Calculated properties

r2SCAN ΔSCF on r2SCAN+rVV10 geometries predicts that a surface In atom (bonded to 4 O, and to Cl of the adsorbate; 0.9 Å below the adsorbate-free surface's top heavy atom; one of 2 alike) beside the adsorbed product of the step MoO2Cl2 → MoO2Cl* + Cl* on bare (111) surface of cubic bixbyite In2O3 (areal coverage of 0.56 per square nanometer) (remark: its lab check passed, but had no case like this; its calibration, in a metal, may not carry over; the product may have lower forms) has a core-level In 3d5/2 binding energy (from the vacuum level of the adsorbate-free surface, calibrated to one measured line) of 449.86 eV.
HSE06 ΔSCF on r2SCAN+rVV10 geometries gives a surface In atom (bonded to 4 O, and to N of the adsorbate; 1.1 Å below the adsorbate-free surface's top heavy atom) beside intact adsorbed Zr(NMe2)4 on clean amorphous InGaZnO4 (areal coverage of 0.86 per square nanometer) (remark: its lab check passed, but had no case like this; one small patch, and a learned potential made the glass; partly dissociated, with a bond stretched by over 18%; its calibration, in a metal, may not carry over) a core-level In 3d5/2 binding energy (from the vacuum level of the adsorbate-free surface, calibrated to one measured line) of 450.28 eV.
r2SCAN ΔSCF on r2SCAN+rVV10 geometries gives a surface In atom (bonded to 3 P, and to O of the adsorbate; 0.5 Å below the adsorbate-free surface's top heavy atom) beside intact adsorbed acetic acid on bare InP (110) substrate (areal coverage of 0.68 per square nanometer) (remark: its lab check passed, but had no case like this; its calibration, in a metal, may not carry over) a core-level In 3d5/2 binding energy (from the vacuum level of the adsorbate-free surface, calibrated to one measured line) of 449.32 eV.